Simulation summary

Task: estimate the GFN1-xTB (tight binding) result for SnSi3C4 (P-43m) (+1% biaxial strain in the (111) plane, other dimensions held).
Answer: total energy per atom referenced to zero strain 3.450 meV/atom and average of the two in-plane principal stresses (tension taken as positive) 4.622 GPa

Q: What does PET-OMat-S (machine-learned potential) give for tetragonal SrCaZrTiO<sub>6</sub> (P4/n) (+1.2% uniaxial strain parallel to [110])?
A: The total energy per atom referenced to zero strain is 1.311 meV/atom and the uniaxial stress σ (positive in tension) is 2.718 GPa.

Q: What does GFN1-xTB (tight binding) give for 2H-germanium (-2.25% uniaxial strain parallel to [11-20])?
A: The total energy per atom referenced to zero strain is 3.843 meV/atom and the uniaxial stress σ (positive in tension) is -2.299 GPa.

Q: What does GFN1-xTB (tight binding) give for trigonal Bi<sub>5</sub>SbSe<sub>2</sub>Te<sub>7</sub> (P3m1) ((0001) in-plane biaxial strain of +1%, no out-of-plane cell relaxation)?
A: The total energy per atom referenced to zero strain is 1.865 meV/atom and the average of the two in-plane principal stresses (tension taken as positive) is 1.003 GPa.

Task: estimate the r2SCAN+rVV10 result for Sn2PI (Pmc21) (-2.25% biaxial strain in the (100) plane, other dimensions held) (remark: doubtful: it includes the strain energy of another functional's geometry).
Answer: total energy per atom referenced to zero strain 3.972 meV/atom

Q: What does MACE-MPA-0 (machine-learned potential) give for tetragonal Pb<sub>2</sub>TiNbO<sub>6</sub> (P4/mmm) (-1.5% uniaxial strain parallel to [110])?
A: The total energy per atom referenced to zero strain is 1.581 meV/atom and the uniaxial stress σ (positive in tension) is -2.538 GPa.

Task: estimate the MACE-MPA-0 (machine-learned potential) result for hexagonal Li<sub>6</sub>CS (P-6m2) ((0001) in-plane biaxial strain of +3%, no out-of-plane cell relaxation).
Answer: total energy per atom referenced to zero strain 7.485 meV/atom and average of the two in-plane principal stresses (tension taken as positive) 3.057 GPa

Q: What does DFT-LDA give for rhombohedral GaAlAsSb (R3m) (+2% uniaxial strain parallel to [0001])?
A: The total energy per atom referenced to zero strain is 3.397 meV/atom and the uniaxial stress σ (positive in tension) is 2.254 GPa.

Q: What does PET-OMat-S (machine-learned potential) give for hexagonal CrNiSb (P-62m) (-0.5% biaxial strain parallel to (0001))?
A: The total energy per atom referenced to zero strain is 0.223 meV/atom and the average of the two in-plane principal stresses (tension taken as positive) is -0.447 GPa.

Task: estimate the MACE-MPA-0 (machine-learned potential) result for hexagonal TaNbN<sub>2</sub> (P-6m2) (-3.6% biaxial strain parallel to (0001)).
Answer: total energy per atom referenced to zero strain 75.04 meV/atom and average of the two in-plane principal stresses (tension taken as positive) -32.35 GPa

Q: What does DFT (PBEsol) give for monoclinic SiGe<sub>3</sub>O<sub>8</sub> (C2) (+1% uniaxial strain parallel to [100])?
A: The total energy per atom referenced to zero strain is 0.148 meV/atom and the uniaxial stress σ (positive in tension) is 0.360 GPa.

Task: estimate the DFT (PBEsol) result for antifluorite lithium sulphide (Fm-3m) (-2% biaxial strain parallel to (001)).
Answer: total energy per atom referenced to zero strain 3.733 meV/atom and average of the two in-plane principal stresses (tension taken as positive) -2.040 GPa

Q: What does DFT (PBE) give for tetragonal TiNbN<sub>2</sub> (P4/mmm) (-1% uniaxial strain parallel to [100]) (remark: doubtful)?
A: The total energy per atom referenced to zero strain is 0.903 meV/atom.

Task: estimate the DFT (PBEsol) result for half-Heusler zirconium nickel tin (+2% biaxial strain parallel to (001)).
Answer: total energy per atom referenced to zero strain 12.63 meV/atom and average of the two in-plane principal stresses (tension taken as positive) 5.316 GPa

Task: estimate the PET-OMat-S (machine-learned potential) result for HfZr2CN2 (Imm2) (+5.4% shear strain between [001] and [100]).
Answer: total energy per atom referenced to zero strain 20.75 meV/atom and shear component of the stress tensor 10.16 GPa

Q: What does optB86b-vdW give for WMoS2Se2 (P3m1) (+1.5% biaxial strain in the (0001) plane) (remark: doubtful: it includes the strain energy of another functional's geometry)?
A: The total energy per atom referenced to zero strain is 0.280 meV/atom.

Q: What does BKS (force field) give for beta-tridymite silicon dioxide (P6<sub>3</sub>/mmc) (-0.8% biaxial strain parallel to (10-10))?
A: The total energy per atom referenced to zero strain is 1.644 meV/atom and the average of the two in-plane principal stresses (tension taken as positive) is -1.923 GPa.

Q: What does SevenNet-0 (machine-learned potential) give for rutile ferrous fluoride (P4<sub>2</sub>/mnm) (+0.5% uniaxial strain parallel to [001])?
A: The total energy per atom referenced to zero strain is 0.070 meV/atom and the uniaxial stress σ (positive in tension) is 0.343 GPa.

Task: estimate the DFT (PBEsol) result for monoclinic Ge<sub>7</sub>Si<sub>9</sub> (Pm) (+2.4% biaxial strain parallel to (010)) (remark: doubtful).
Answer: total energy per atom referenced to zero strain 14.03 meV/atom

Q: What does DFT (PBE) give for rhombohedral Pb<sub>3</sub>Sn<sub>2</sub>S<sub>2</sub>Se<sub>3</sub> (R3m) (-1.5% biaxial strain parallel to (001))?
A: The total energy per atom referenced to zero strain is 3.606 meV/atom and the average of the two in-plane principal stresses (tension taken as positive) is -1.153 GPa.

Q: What does DFT (PBEsol) give for rock-salt lanthanum phosphide (sheared by +1.2% between the [110] and [001] axes)?
A: The total energy per atom referenced to zero strain is 0.387 meV/atom and the shear component of the stress tensor is 0.389 GPa.

Task: estimate the PET-MAD-S 1.6 (machine-learned potential) result for MgSiAs2O8 (Amm2) (+2% uniaxial strain along [010]).
Answer: total energy per atom referenced to zero strain 3.670 meV/atom and uniaxial stress σ (positive in tension) 5.230 GPa

Q: What does DFT (r2SCAN) give for monoclinic CoPt<sub>3</sub>Ge<sub>4</sub> (Pm) (+2.25% biaxial strain parallel to (001))?
A: The total energy per atom referenced to zero strain is 12.33 meV/atom and the average of the two in-plane principal stresses (tension taken as positive) is 5.528 GPa.

Q: What does PET-MAD-S 1.6 (machine-learned potential) give for Ir2PtPdSi4 (Pm) (+1.6% biaxial strain in the (001) plane)?
A: The total energy per atom referenced to zero strain is 7.204 meV/atom and the average of the two in-plane principal stresses (tension taken as positive) is 4.812 GPa.

Q: What does PET-MAD-S 1.6+D3(BJ) (machine-learned potential) give for cubic ruthenium(VIII) oxide (-2.4% biaxial strain parallel to (111))?
A: The total energy per atom referenced to zero strain is 1.452 meV/atom and the average of the two in-plane principal stresses (tension taken as positive) is -0.680 GPa.

Task: estimate the SevenNet-l3i5 (machine-learned potential) result for monoclinic PtNi<sub>3</sub>Si<sub>4</sub> (Pm) (+0.75% biaxial strain parallel to (001)).
Answer: total energy per atom referenced to zero strain 0.843 meV/atom and average of the two in-plane principal stresses (tension taken as positive) 1.370 GPa

Q: What does PET-OMat-S (machine-learned potential) give for tetragonal La<sub>2</sub>MnSb<sub>4</sub> (P-4m2) (sheared by +3.6% between the [100] and [001] axes)?
A: The total energy per atom referenced to zero strain is 3.614 meV/atom and the shear component of the stress tensor is 1.097 GPa.

Task: estimate the r2SCAN+rVV10 result for CdI2-type hafnium diselenide (sheared by +0.75% between the [11-20] and [0001] axes).
Answer: total energy per atom referenced to zero strain 0.049 meV/atom and shear component of the stress tensor 0.090 GPa

Task: estimate the DFT (PBE) result for rhombohedral In<sub>3</sub>GaS<sub>6</sub> (R3) (-0.75% uniaxial strain parallel to [11-20]).
Answer: total energy per atom referenced to zero strain 0.297 meV/atom and uniaxial stress σ (positive in tension) -0.543 GPa

Q: What does PET-OMat-S (machine-learned potential) give for MgCd2ZnS4 (Pm) (+1.2% biaxial strain in the (001) plane)?
A: The total energy per atom referenced to zero strain is 1.920 meV/atom and the average of the two in-plane principal stresses (tension taken as positive) is 1.052 GPa.

Q: What does PET-OMat-S (machine-learned potential) give for rhombohedral Zn<sub>5</sub>S<sub>4</sub>Se (R3m) (+0.5% uniaxial strain parallel to [1-100])?
A: The total energy per atom referenced to zero strain is 0.151 meV/atom and the uniaxial stress σ (positive in tension) is 0.455 GPa.

Task: estimate the DFT (PBE) result for orthorhombic Mg<sub>2</sub>ZnO<sub>3</sub> (Immm) (+1% biaxial strain parallel to (010)).
Answer: total energy per atom referenced to zero strain 1.433 meV/atom and average of the two in-plane principal stresses (tension taken as positive) 2.501 GPa